r2SCAN meta-GGA predicts that a S_N center (site 6 of 6) in monoclinic HfTa3N6 [P2_1/m] (sublattice concentration 1/24) has a D(E) averaged from about 0.4 eV below to about 0.4 eV above E_F of 0.224 states/eV per atom.